DFT results

Formula & Symmetry & System & Method & Remark & Result \\
\hline
Ge$_6$Si$_5$C$_3$ & Cm & at 8 GPa & HSE06 & doubtful & computed bandgap 0.22 eV \\
Pb5CdSeTe5 & P3m1 & -1.6% biaxial strain in the (0001) plane & SCAN+rVV10 & - & computed lowest direct band-gap energy E$_{dir}$ 0.867 eV \\